Computed values

formula & symmetry & functional & result \\
\hline
Ta6PtGa intermetallic & Pm-3, No. 200 & r²SCAN & C_abs/V of a small sphere in water (400–700 nm) 12 μm²/μm³; C_abs/V of a small sphere in water (700–1350 nm) 3.0 μm²/μm³ \\
C12H12BiCl3N2 & P-1, No. 2 & r2SCAN+rVV10 & K0 17 GPa \\